Formula	Space group	Case	measured	Method	Remark	Result
AlP<sub>2</sub>	P6/mmm, #191	-	-	DFT (PBE)	doubtful	average DOS within approximately ±0.2 eV of the Fermi level 0.422 states/eV per atom
Au3In2Ag	C2/m	at 6 GPa	-	DFT (r2SCAN)	-	average DOS within approximately ±0.2 eV of the Fermi level 0.259 states/eV per atom
MnZn	Pm-3m, #221	-	Mn0.50Zn0.50 (alloy, β1, CsCl type, Pm-3m): ordered moment = 3.4 μB (for Mn, canted, total Mn moment, neutron diffraction)	WC	-	average DOS within approximately ±0.2 eV of the Fermi level 0.504 states/eV per atom; average Fermi velocity 3.092 10⁵ m/s; spin polarisation in the vicinity of the Fermi level -56.55 %; largest atomic spin magnetic moment 2.768 Bohr magnetons
TiWO<sub>5</sub>	Amm2, #38	+1.5% (100) biaxial strain	-	DFT (PBE)	-	average DOS within approximately ±0.2 eV of the Fermi level 0.071 states/eV per atom; ΔE vs. the undeformed cell 7.780 meV/atom; average of the two in-plane principal stresses (tension taken as positive) 6.425 GPa
WSiO<sub>4</sub>	I-4m2, #119	-	-	DFT (r2SCAN)	-	average DOS within approximately ±0.2 eV of the Fermi level 0.463 states/eV per atom
CsCl-type IrAl	-	-3% strain along [111], no Poisson relaxation	-	DFT-LDA	doubtful	average DOS within approximately ±0.2 eV of the Fermi level 0.229 states/eV per atom
HfVSi4	Amm2	-	-	DFT (PBEsol)	-	average DOS within approximately ±0.2 eV of the Fermi level 0.587 states/eV per atom
AuBiS<sub>2</sub>	P3m1, #156	-	-	DFT-LDA	-	average DOS within approximately ±0.2 eV of the Fermi level 0.258 states/eV per atom; average Fermi velocity 5.351 10⁵ m/s